Compound, Space group, Theory, Density of states within about 0.2 eV of the Fermi level [states/eV per atom]
Zn2CuCdO4, #10, GGA-PBEsol, 0.451